{"compound": "Bi₂₃TcTe₂₄Se₂₄", "space_group": "Cm, No. 8", "method": "r2SCAN", "G-modulus [GPa]": 6, "tensile modulus [GPa]": 16}
{"compound": "ZrNbTe4", "space_group": "C2/m", "method": "r2SCAN", "G-modulus [GPa]": 17, "tensile modulus [GPa]": 40}
{"compound": "Cs₂Ag₁₂Te₇", "space_group": "P3̄, No. 147", "method": "G0W0 with spin-orbit coupling", "computed energy band gap [eV]": 0.91}
{"compound": "KNaTiO3", "space_group": "C2/c", "method": "r2SCAN+rVV10", "G-modulus [GPa]": 32, "tensile modulus [GPa]": 83}
{"compound": "K2ZnS2", "space_group": "Ibam", "method": "r2SCAN+rVV10", "equilibrium crystal shape (ECS) elongation": 1.31, "flatness of the Wulff construction": 1.21, "Wulff area fraction of the main facet family [%]": 32, "average surface energy γ_avg of the Wulff particle [J m-2]": 0.402, "5 nm particle formation energy [eV per atom]": -1.187, "particle sphericity from the Wulff construction": 0.90}
{"compound": "K4ZrO4", "space_group": "P-1", "method": "HSE06", "computed energy band gap [eV]": 4.49}
{"compound": "Zr2TaTe6", "space_group": "C2/m", "method": "vdW-DF-cx", "magnetic moment [μB per atom]": 0.00}
{"compound": "BaSrZr2O6", "space_group": "Imm2", "system": "(100) surface", "method": "learned potential, on a structure that it relaxed and DFT didn't", "ΔE_F* (MLFF energy and relaxation, not DFT-relaxed) [eV]": 0.129}
{"compound": "Hf2FeGe2", "space_group": "C2/m", "method": "r2SCAN", "compression modulus [GPa]": 146}
{"compound": "Fe3Zn", "space_group": "Fm-3m", "method": "r2SCAN", "volume per atom [Å^3/atom]": 12.2}
{"compound": "CaPtSi", "space_group": "P21/c", "method": "r2SCAN", "computed energy band gap [eV]": 0.00}
{"compound": "Bi₂Mn₁₃Ga₄Si₂O₂₈", "space_group": "C2/m, No. 12", "method": "r2SCAN+U", "formation energy of a surface O vacancy [eV]": 4.61}
{"compound": "Zn₂Sn₂Sb₃P", "space_group": "C2, No. 5", "system": "compare: elements", "method": "LDA", "volume V calculated within the local density approximation (LDA) [Å^3/atom]": 27.71, "energy of formation ΔEf (DFT-LDA) [eV per atom]": -0.039}
{"compound": "(100) Ti₃Zn₃N surface", "space_group": "Fd3̄m, No. 227", "system": "slab: large", "method": "RPBE", "RPBE-calculated oxygen adsorption energy ΔE_O* [eV]": -2.664}
{"compound": "(0001) GeSb₃Se₆ surface", "space_group": "R3, No. 146", "method": "r2SCAN", "remark": "on the GeSb side of (0001), N next to Ge, H to Se", "dissociation barrier of adsorbed NH₃ (r2SCAN) [eV]": 1.16, "dissociative adsorption barrier of gas-phase NH₃ (r2SCAN) [eV]": 0.84, "r2SCAN energy of NH₃ fragments coadsorbed on neighboring sites [eV]": 0.71, "r2SCAN saddle-point energy for NH₃ dissociation [eV]": 0.838}
{"compound": "Ag₂Al₂TeSe₃", "space_group": "C2, No. 5", "method": "r2SCAN+rVV10", "G-modulus [GPa]": 16, "tensile modulus [GPa]": 44}